Task: estimate the PBEsol result for LaSc3N4 (Cmmm) (Cmmm order).
Answer: calculated band gap 0.0 eV